HSE06@PBE run on tetragonal HZO (P-4m2, #115) finished: theoretical band-gap energy = 6.29 eV
DFT-LDA run on orthorhombic Al4PAs3 (Pmm2, #25), (001) in-plane biaxial strain of +3%, no out-of-plane cell relaxation finished: theoretical direct gap E_g,dir = 1.326 eV
MACE-MPA-0+D3(BJ) (machine-learned potential) run on monoclinic Ga6Al2NP7 (Pm, #6), ε_biax = -0.8% in the (100) plane finished: E_strained − E_unstrained = 1.233 meV atom⁻¹, mean in-plane normal stress in the tension-positive convention = -1.312 GPa
r2SCAN meta-GGA run on monoclinic titanium orthosilicate (P2, #3) (remark: doubtful) finished: harmonic mean of the directional hole effective masses = 2.092 mₑ
DFT (PBEsol) run on 3C-silver, under uniaxial strain of +3% in the [110] direction, other dimensions fixed finished: mean nearest-neighbor separation = 2.865 Å, minimum first-shell coordination distance d_min of Ag = 2.865 Å, longest Ag–X distance (X = first-shell neighbor) = 2.950 Å
DFT-LDA run on orthorhombic GaAl2As3 (Imm2, #44) (remark: doubtful) finished: average electron effective mass = 0.32 mₑ
DFT (PBE) run on tetragonal Sr2HfTiO6 (P4/mmm, #123), ε_biax = +3% in the (110) plane (remark: doubtful) finished: harmonic mean of the directional hole effective masses = 1.392 mₑ
MACE-MPA-0 (machine-learned potential) run on trigonal GaYBi2 (P3m1, #156) (remark: without LO-TO splitting) finished: highest phonon wavenumber at q = 0 (without LO–TO splitting) = 140 1/cm
r2SCAN meta-GGA run on orthorhombic InB2N3 (Cmc2_1, #36), ε_biax = -0.75% in the (100) plane finished: E_strained − E_unstrained = 2.135 meV atom⁻¹, mean in-plane normal stress in the tension-positive convention = -5.623 GPa
DFT-LDA run on monoclinic MgPt3N3F3 (Pm, #6) finished: theoretical band-gap energy = 0.00 eV
PBE+SOC run on tetragonal WTi2 (I4/mmm, #139) finished: near-Fermi-level density of states (DOS, window half-width ≈ 0.2 eV) = 1.657 states/eV per atom, average v_F = 2.582 10⁵ m/s
r2SCAN meta-GGA run on gallium selenide, 2D sheet, uniaxially strained by -0.5% along a shortest lattice vector finished: E_vac − E_VBM = 6.08 eV
MACE-MPA-0 (machine-learned potential) run on trigonal CoPdPt (P3m1, #156) finished: polycrystalline shear modulus in the Voigt-Reuss-Hill approximation = 79.63 GPa, Young's modulus (Voigt–Reuss–Hill average) = 211.8 GPa, second-order elastic constant C11 = 336.4 GPa, second-order elastic constant C12 = 159.6 GPa, second-order elastic constant C13 = 131.8 GPa, second-order elastic constant C33 = 347.9 GPa
r2SCAN meta-GGA run on CrTaO4 (I41md), +2.4% biaxial strain in the (110) plane finished: largest single-site spin moment (m_max) = 2.860 Bohr magnetons
DFT (PBE) run on cubic cesium lead chloride (Pm-3m, #221) (remark: doubtful: it includes the strain energy of another functional's geometry) finished: ΔE_f = -1.56 eV/atom
r2SCAN meta-GGA run on tetragonal VWO5 (I4mm, #107), lattice parameters set to SnWO5 values finished: mean nearest-neighbor separation = 1.897 Å, ⟨d⟩ from the V site to its 5 NNs = 1.929 Å